First-principles data

Formula & Space group & Case & experimental value & Method & Result \\
\hline
Cd2OTe & I-42d, tetragonal & - & - & HSE06 & net spin moment 0.00 μ_B/atom \\
CsAsO3 & P21/c, monoclinic & - & - & r2SCAN & r2SCAN phonon thermal conductivity in the a direction at room temperature from Boltzmann transport theory 0.73 W/(m K); κ_L along b at room temperature (r2SCAN, phonon BTE) 1.49 W/(m K); κ_L along c at room temperature (r2SCAN-BTE) 0.73 W/(m K); phonon MFP at 50% of cumulative κ_L at room temperature from the Boltzmann transport equation with r2SCAN 4.4 nm; isotropic average of the lattice thermal conductivity tensor at room temperature without isotopic disorder (phonon Boltzmann equation, r2SCAN meta-GGA) 1.01 W/(m K); four-phonon contribution to the total scattering rate of heat-carrying phonons at room temperature (BTE, r2SCAN) 21.0 % \\
Al2Ga2InSb5 & C2, monoclinic & - & - & r²SCAN+rVV10 & net spin moment 0.00 μ_B/atom \\
Ir2Sc6O & P21/c, monoclinic & - & - & r2SCAN & formation energy per atom -1.29 eV per atom \\
Cu5Zn4Al & P-3m1 & - & - & r2SCAN & theoretical density 7.82 g/cm³; formation energy ΔE_cp relative to the most competing phases 37 meV/atom; cohesive energy E_c 3.02 eV per atom; electronic density of states at the Fermi level N(E_F) 0.22 per eV per atom \\
Mg12LuLiSe13S & P3m1, trigonal & - & - & r²SCAN+rVV10 & net spin moment 0.00 μ_B/atom \\
SnPdZr & F-43m, cubic & - & - & r2SCAN & shear modulus 62 GPa; E-modulus 160 GPa \\
Fr2Rb2Se & R-3m & - & - & r2SCAN & net spin moment 0.00 μ_B/atom \\
behierite (TaBO4) & - & - & - & DD-r²SCANH with spin-orbit coupling & calculated electronic band gap 5.96 eV \\
Ir2HfMg & Fm-3m, cubic & - & - & r2SCAN & bulk modulus B_0 203 GPa \\
Ta2Zr3Hf2ZnO16 & P21, monoclinic & - & - & r2SCAN & theoretical density 8.39 g/cm³; formation energy ΔE_cp relative to the most competing phases 50 meV/atom; cohesive energy E_c 7.21 eV per atom \\
HgS (010) surface & Pnma, orthorhombic & - & HgS (phase not stated): ionisation energy 5.9 eV (photoelectric threshold) & r²SCAN+D4 & E_vac − E_VBM 6.09 eV \\
B2AsP & R3m & carriers: holes, per-atom: 0.1 & - & PBEsol & critical temperature for superconductivity with p-type doping of 0.1 holes per atom 1.4 K; superconducting critical temperature T_c at a hole doping of 0.1 per atom (anisotropic theory) 1.3 K; electron-phonon coupling strength at a hole concentration of 0.1 per atom 0.38; ω_log at 0.1 holes/atom 47.9 meV \\
Ta2Ti2O9 & Cmmm, orthorhombic & - & - & HSE06 & cell volume per atom 12.6 Å^3/atom \\
Ca3B2O6 & Pnnm, orthorhombic & - & - & HSE06 & calculated lowest direct bandgap 6.20 eV \\
Ta2BiLaCa4O12 & P21, monoclinic & - & - & r2SCAN & theoretical density 6.50 g/cm³; formation energy ΔE_cp relative to the most competing phases 14 meV/atom; cohesive energy E_c 6.36 eV per atom \\
W18TiO38 & P3, trigonal & - & - & r²SCAN+U & formation energy per atom -1.97 eV per atom \\
Sr4Sb2Te & I-42d & temperature: 300, bands: hse06, carriers: electrons, doping: 19 & - & r²SCAN's bands fitted to HSE06's (with spin-orbit coupling) & HSE06+SOC band gap of the bands used 1.76 eV \\
PtSrH4 & C2/c, monoclinic & - & - & r²SCAN+rVV10 & formation energy per atom -0.62 eV per atom \\
wurtzite-derived Mg2PN3 & - & - & - & r2SCAN & formation energy per atom -1.12 eV per atom \\
Cu3BiPb2O7 & Pmmm, orthorhombic & - & - & r2SCAN & theoretical density 9.06 g/cm³; formation energy ΔE_cp relative to the most competing phases 152 meV/atom; cohesive energy E_c 3.90 eV per atom; electronic density of states at the Fermi level N(E_F) 0.33 per eV per atom \\
Bi2SnSr & I-42d, tetragonal & - & - & r²SCAN+rVV10 & theoretical density 6.79 g/cm³; formation energy ΔE_cp relative to the most competing phases 224 meV/atom; cohesive energy E_c 2.92 eV per atom; electronic density of states at the Fermi level N(E_F) 0.10 per eV per atom \\
Mo4NbGe10 & I4/mmm, tetragonal & spin-orbit: if heavy & - & r2SCAN & lowest principal resistivity ρ_min at room temperature (phonon scattering only) 22.35 uOhm cm; ratio of the largest to the smallest principal resistivity 2.73; phonon-limited resistivity at 77 K from the Ziman formula (r2SCAN, including any spin-orbit correction) 3.46 uOhm cm; temperature coefficient of the phonon-limited resistivity at room temperature (r2SCAN, with any spin-orbit correction) 0.376 % per K; Drude relaxation time at room temperature (r2SCAN, with any spin-orbit correction) 23.9 fs; r²SCAN intraband plasma frequency with spin-orbit coupling correction, if any 2.69 eV \\
CuB2O4 & I-42d, tetragonal & - & - & r²SCAN+U, with HSE06's ε∞ & highest optical phonon frequency for q → 0 including the nonanalytic term 1223 cm-1; spectral width with ε′ < 0 between 770 and 1250 cm⁻¹ 137 cm-1 \\